DFT results

| Formula | Space group | Functional | Magnetic moment [μ_B/atom] |
|---|---|---|---|
| Bi3V3O11 | R-3, rhombohedral | r²SCAN | 0.12 |
| SrGe3Si4 | R-3m, rhombohedral | GGA-PBEsol | 0.00 |
| BaPd5Sb4 | I-4, tetragonal | r²SCAN | 0.00 |
| CoIrSb6 | Pmmn, orthorhombic | r²SCAN | 0.00 |
| B27 titanium monosilicide | - | r²SCAN | 0.00 |
| HgBiSb | C2/m | r2SCAN+rVV10 | 0.00 |
| CsNaLi2Lu2O5 | Cmcm, orthorhombic | HSE06 | 0.00 |
| Tl7Bi5 | Cm | r2SCAN+rVV10 | 0.00 |